First-principles data

r2SCAN predicts that triclinic CuNb$_2$O$_6$ (P-1) has a bulk elastic modulus of 110 GPa.